DFT results

near-interface Fe_In in an a-HfO2/a-In2O3 stack, 3.0 Å deep in a-In2O3, measured from interface 1; HISS (remark: one site in one model; includes a wider rearrangement of the stack; involves a charge at which the stack's own anions bond to each other); +3/+2 trap level above the valence band edge of amorphous In2O3 1.40 eV